Simulation summary

At the r2SCAN meta-GGA level, Cs3NiO2(O2)2 (space group P-1) shows a formation enthalpy of -1.08 eV/atom.

According to r2SCAN+rVV10, Pb5O4S (space group P4/nmm) has a formation enthalpy of -1.13 eV/atom.

At the r2SCANh level, LiBa2Rh (space group Fm-3m) shows a formation enthalpy of -0.03 eV/atom.

According to r2SCAN meta-GGA, LiTlMoO4 (space group Cm) has a formation enthalpy of -2.00 eV/atom.

At the r2SCAN meta-GGA level, Pt3Cu6Zn9P2 (space group Amm2) shows a formation enthalpy of -0.24 eV/atom.

According to HSEsol, Cs4Zn2TeS3 (space group Pmc21) has a formation enthalpy of -1.15 eV/atom.

At the r2SCAN+rVV10 level, skippenite (Bi2TeSe2) (space group R-3m) shows a formation enthalpy of -0.35 eV/atom. Measurements on it find a formation enthalpy of -128 kJ/mol.

At the r2SCAN+rVV10 level, K2CoO3 (space group Cm) shows a formation enthalpy of -1.48 eV/atom.

At the r2SCAN meta-GGA level, MgGeF6 (space group Pna21) shows a formation enthalpy of -3.11 eV/atom.

At the r2SCAN meta-GGA level, K2VO(P2O7) (space group P4bm) shows a formation enthalpy of -2.53 eV/atom.

At the r2SCAN+U level, FeNbV2O8 (space group P2/m) shows a formation enthalpy of -2.44 eV/atom.

According to r2SCAN+D4, Ge2Te (space group R3m) has a formation enthalpy of 0.05 eV/atom.

According to r2SCAN meta-GGA, BaYFe2O5 (space group Pmma) has a formation enthalpy of -2.55 eV/atom.

According to r2SCAN+rVV10, LiOH (space group Pmc21) has a formation enthalpy of -1.67 eV/atom. When LiOH (P4/nmm) is measured, the formation enthalpy is -485 kJ/mol (298 K).

According to DFT (PBE), Ta5W2Os2 (space group C2/m) has a formation enthalpy of -0.22 eV/atom.

At the r2SCAN+rVV10 level, BiMnSe2Br (space group Pnma) shows a formation enthalpy of -0.78 eV/atom.

At the r2SCAN+rVV10 level, CaGdAgS3 (space group C2/m) shows a formation enthalpy of -1.82 eV/atom.

At the r2SCAN+rVV10 level, Ta4W4NiSe (space group P4/nmm) shows a formation enthalpy of -0.22 eV/atom.

According to r2SCAN meta-GGA, La2Co2O5 (space group Ima2) has a formation enthalpy of -2.52 eV/atom.

At the r2SCAN+rVV10 level, FeTa4Te4 (space group Ibam) shows a formation enthalpy of -0.38 eV/atom.

At the HSEsol level, Na2BaSbH (space group P4/mbm) shows a formation enthalpy of -0.65 eV/atom.

According to r2SCAN meta-GGA, Na2MnP2 (space group Ibam) has a formation enthalpy of -0.47 eV/atom.

According to r2SCAN meta-GGA, LuPaRh2 (space group Amm2) has a formation enthalpy of -0.90 eV/atom.

According to r2SCAN+rVV10, Tl4Ge2Te5 (space group P-1) has a formation enthalpy of -0.24 eV/atom.

According to DFT (PBE), K2LiAlSb2 (space group Ibam) has a formation enthalpy of -0.54 eV/atom.

At the DFT (PBE) level, CaB2O4 (space group C2/c) shows a formation enthalpy of -2.70 eV/atom. Measurements on CaB2O4 (Pbcn) find a formation enthalpy of -3.0014 eV/atom (298 K).

At the r2SCAN+U level, RbCrClF2 (space group Cmcm) shows a formation enthalpy of -2.46 eV/atom.

At the r2SCAN meta-GGA level, Cs2TiW3O12 (space group R-3m) shows a formation enthalpy of -2.56 eV/atom.

According to r2SCAN meta-GGA, SiP2 (space group P-42m) has a formation enthalpy of -0.03 eV/atom.

At the r2SCAN meta-GGA level, TiW2B4C (space group P63/mmc) shows a formation enthalpy of -0.52 eV/atom.

At the r2SCAN meta-GGA level, IrSiAs (space group Pmn21) shows a formation enthalpy of -0.51 eV/atom.

At the r2SCAN+rVV10 level, IrTeBr (space group F-43m) shows a formation enthalpy of -0.29 eV/atom.